Simulation summary

## EtSH adsorbed on zinc-blende ZnS(110), with one H2S for each top Zn, a third of them split into SH and H, coverage 0.82 per nm², intact
r2SCAN+rVV10 results
remark: at best metastable, as a reacted form is lower in r2SCAN+rVV10
min. nonbonded d(H···S), H in adsorbate, S in surface: 2.92 angstrom